Simulation summary

rigid-ion Morse (force field) run on TiSc2GeO7 [No. 8] (remark: doubtful: the cell and its end members may not have kept one structure) finished: ΔH_mix relative to Sc2Ge2O7 (C2/m) and Sc2Ti2O7 (C2/m) = 0.817 meV/atom
MACE-MPA-0 (machine-learned potential) run on CaB2GeO6 [No. 148] finished: cell volume per atom = 10.3 A^3/atom
HSE06 run on Al2GaScN4 [No. 65], -0.75% uniaxial strain along [100] finished: cell volume per atom = 9.3 A^3/atom
PET-OMAD-S (machine-learned potential) run on Al4MoTi3 [No. 12] finished: frequency of the lowest Γ-point optical mode (negative values denote imaginary frequencies) = 117.7 cm^-1
HSE06 run on MnCr2Zr [No. 216] finished: calculated band gap Eg = 0.00 eV
WC run on Zr2TiSi2 [No. 127] (remark: doubtful: it includes the strain energy of another functional's geometry) finished: E_form = -0.90 eV per atom
LDA run on CuTiHf [No. 123] (remark: doubtful: the average over energy may be far from the value at the Fermi level itself, and can even change the other way) finished: electronic DOS in a window of about ±0.2 eV centered on the Fermi energy = 0.571 states/eV per atom
PBEsol+D3 run on BiLiNa3Cs2As [No. 6] finished: cell volume per atom = 33.2 A^3/atom
HSE06 run on Ta8Ge3C [No. 89] finished: E_form = -0.29 eV per atom
r2SCAN+D4 run on BaSrO4 [Cmmm], +0.5% biaxial strain in the (100) plane finished: total (electronic + ionic) dielectric constant = 18.3
HISS run on Hf2V3Mn [R-3m] finished: calculated band gap Eg = 0.00 eV
r2SCAN run on Zr4SnPN2 [P-6m2] finished: phonon contribution to the basal-plane electrical resistivity at room temperature = 18.64 μΩ·cm, c-axis ρe-ph at room temperature = 64.91 μΩ·cm, total EPC strength λ = 0.387, mean free path of electrons at room temperature = 7.377 nm